1. Sc$_{31}$TiAg$_{32}$ [#229]: DFT-r2SCAN average volume per atom 19.9 Å3/atom
2. TlPrTe$_{2}$ [#166]: r²SCAN+rVV10 average volume per atom 36.5 Å3/atom